DFT results

When AuLaO2 (space group R-3m) ((0001) in-plane biaxial strain of +1.5%) is calculated with DD-r²SCANH, the calculated min. direct gap is 4.466 eV.

When lanthanum copper oxysulfide (LaCuOS) (space group Cmme) is calculated with PBEsol, the Debye temperature from elastic constants is 279.2 K.

We ran HSE06 on CoPt2Fe2 (space group I4mm) and found that its average volume per atom is 14 Å^3/atom.

When Ag3Br3INa (space group P4/mmm) is calculated with PBEsol, the directionally averaged hole effective mass (harmonic mean) is 0.399 mₑ, the isotropic shear modulus μ (Hill approximation) is 11.65 GPa, the Young's modulus (Voigt–Reuss–Hill average) is 31.93 GPa, the highest Gamma-point phonon wavenumber of the calculated cell is 206.3 cm⁻¹, the ν (Hill average) is 0.371 and the polycrystalline longitudinal sound velocity is 3.069 km/s.